First-principles data

[DFT (r2SCAN)] Rh₃Sc₂Y₃ in Cmcm: mean Bader charge (Y) = 1.51 e, mean Bader charge (Sc) = 1.35 e, mean Bader charge (Rh) = -2.41 e
[hybrid DFT (HSE06)] CoCuOS in P2₁/m: calculated band gap = 0.16 eV